Computed values

1. Cs2ReF6 in P-3m1: r2SCAN+rVV10 volumetric mass density 5.74 g/cc, energy above the lowest-energy combination of other phases -73 meV per atom, E_coh per atom 4.49 eV atom⁻¹
2. orthorhombic Zr₂FeNiGa₂ in Pmn2₁: PBE volumetric mass density 7.59 g/cc, E_coh per atom 5.06 eV atom⁻¹, density of states at the Fermi level 0.76 per eV per atom
3. Cu2FeTiS4 in P-4m2: r²SCAN volumetric mass density 3.99 g/cc, E_coh per atom 4.37 eV atom⁻¹, density of states at the Fermi level 0.376 per eV per atom
4. rhombohedral RbIO₃ (rubidium iodate) in R3m: r²SCAN volumetric mass density 4.62 g/cc, energy above the lowest-energy combination of other phases -115 meV per atom, E_coh per atom 3.11 eV atom⁻¹ [experimental value: density 4.56 g/cm³]
5. tetragonal CsRbThBr₆ in I-4: r2SCAN+rVV10 volumetric mass density 4.56 g/cc, energy above the lowest-energy combination of other phases 6 meV per atom, E_coh per atom 3.93 eV atom⁻¹
6. trigonal MnTi₂I₆ in P-31m: r2SCAN+U+rVV10 volumetric mass density 4.90 g/cc, energy above the lowest-energy combination of other phases 0 meV per atom
7. cubic AcAuSn in F-43m: r2SCAN+rVV10 volumetric mass density 9.94 g/cc, energy above the lowest-energy combination of other phases 72 meV per atom, E_coh per atom 4.57 eV atom⁻¹
8. monoclinic Na₂Ni₃MnO₈ in C2/m: r²SCAN volumetric mass density 4.31 g/cc, energy above the lowest-energy combination of other phases 7 meV per atom, E_coh per atom 4.49 eV atom⁻¹
9. rhombohedral Ag₂Ca(CO₃)₂ in R-3: r²SCAN volumetric mass density 4.54 g/cc, energy above the lowest-energy combination of other phases 27 meV per atom, E_coh per atom 5.19 eV atom⁻¹
10. orthorhombic SrHg₂F₆ in Immm: r2SCAN+rVV10 volumetric mass density 7.59 g/cc, energy above the lowest-energy combination of other phases 8 meV per atom, E_coh per atom 3.49 eV atom⁻¹
11. monoclinic Al₂Se₃ (dialuminum triselenide) in Cc: r2SCAN+rVV10 volumetric mass density 3.89 g/cc, E_coh per atom 4.11 eV atom⁻¹ [experimental value: density 3.91 g/cm³ (monoclinic); Al2Se3 (phase not stated): cohesive energy 3.93 eV per atom (heats of formation)]
12. tetragonal BeGa₂Se₄ in I-4: rev-vdW-DF2 volumetric mass density 4.92 g/cc, energy above the lowest-energy combination of other phases -7 meV per atom
13. monoclinic RbGaSe₂ in C2/c: r²SCAN volumetric mass density 4.29 g/cc, energy above the lowest-energy combination of other phases -69 meV per atom, E_coh per atom 3.31 eV atom⁻¹
14. RbHgCl3 in P4/mmm: r2SCAN+rVV10 volumetric mass density 4.73 g/cc, energy above the lowest-energy combination of other phases 7 meV per atom, E_coh per atom 2.57 eV atom⁻¹
15. CsLuHf2O6 in P-31m: r2SCAN+rVV10 volumetric mass density 6.47 g/cc, energy above the lowest-energy combination of other phases 120 meV per atom, E_coh per atom 7.02 eV atom⁻¹
16. orthorhombic CsYCoS₃ in Cmcm: r2SCAN+rVV10 volumetric mass density 3.97 g/cc, energy above the lowest-energy combination of other phases -1 meV per atom, E_coh per atom 4.84 eV atom⁻¹
17. orthorhombic KSiB₃ in Pnnm: r2SCAN+rVV10 volumetric mass density 2.57 g/cc, E_coh per atom 4.93 eV atom⁻¹
18. tetragonal SmSbTe in P4/nmm: r²SCAN volumetric mass density 7.52 g/cc, energy above the lowest-energy combination of other phases -87 meV per atom, density of states at the Fermi level 0.20 per eV per atom
19. OsP4 in P21/c: r²SCAN volumetric mass density 6.61 g/cc, energy above the lowest-energy combination of other phases 7 meV per atom, E_coh per atom 4.79 eV atom⁻¹ [experimental value: OsP4 (r (CdP4 type), P21/c): density 6.78 g/cm³ (298 K, X-ray density)]
20. trigonal ZnMoO₄ (zinc molybdenum oxide) in P3₁21: r²SCAN volumetric mass density 3.53 g/cc, energy above the lowest-energy combination of other phases 35 meV per atom, E_coh per atom 5.03 eV atom⁻¹ [experimental value: ZnMoO4 (P-1): density 4.34 g/cm³]
21. orthorhombic BaHgIn in Pnma: r²SCAN volumetric mass density 7.85 g/cc, energy above the lowest-energy combination of other phases 24 meV per atom, E_coh per atom 2.23 eV atom⁻¹, density of states at the Fermi level 0.76 per eV per atom
22. rhombohedral Li₂Zn(CO₃)₂ in R-3: r²SCAN volumetric mass density 3.31 g/cc, energy above the lowest-energy combination of other phases 19 meV per atom, E_coh per atom 5.15 eV atom⁻¹
23. K2NiF4-type Sr₂FeO₄: r²SCAN volumetric mass density 5.37 g/cc, energy above the lowest-energy combination of other phases -22 meV per atom, E_coh per atom 5.33 eV atom⁻¹, density of states at the Fermi level 0.11 per eV per atom
24. tetragonal K₃VO₄ (tripotassium orthovanadate) in I-42m: r²SCAN volumetric mass density 2.60 g/cc, E_coh per atom 4.64 eV atom⁻¹
25. monoclinic ZnSeO₄·H₂O in C2/c: r²SCAN volumetric mass density 3.90 g/cc, energy above the lowest-energy combination of other phases -28 meV per atom, E_coh per atom 3.61 eV atom⁻¹
26. orthorhombic SrTa₂O₆ (strontium metatantalate) in Pbam: PBE volumetric mass density 7.31 g/cc, energy above the lowest-energy combination of other phases 23 meV per atom, E_coh per atom 7.07 eV atom⁻¹
27. tetragonal CePt₂Si₂ in P4/nmm: PBE volumetric mass density 10.92 g/cc, energy above the lowest-energy combination of other phases -88 meV per atom, E_coh per atom 6.00 eV atom⁻¹, density of states at the Fermi level 0.76 per eV per atom
28. orthorhombic Cs₂ZnSiTe₄ in C222: r²SCAN volumetric mass density 4.99 g/cc, energy above the lowest-energy combination of other phases 77 meV per atom, E_coh per atom 2.78 eV atom⁻¹
29. Y2CuFeO6 in P21/c: r2SCAN+U volumetric mass density 5.93 g/cc, energy above the lowest-energy combination of other phases 8 meV per atom
30. tetragonal LaEuSi₄ in I-4m2: r²SCAN volumetric mass density 5.21 g/cc, E_coh per atom 4.77 eV atom⁻¹, density of states at the Fermi level 0.416 per eV per atom
31. orthorhombic CsLa₂Cl₇ in Cmcm: r2SCAN+rVV10 volumetric mass density 3.67 g/cc, energy above the lowest-energy combination of other phases 34 meV per atom, E_coh per atom 4.59 eV atom⁻¹
32. monoclinic KCoMnF₇ in C2/c: r2SCAN+U volumetric mass density 3.24 g/cc, energy above the lowest-energy combination of other phases 46 meV per atom